DFT results

With rev-vdW-DF2, we obtain for barium bismuth oxide (BaBi<sub>2</sub>O<sub>4</sub>) [C2/m] an atomic volume of 19 Å^3/atom.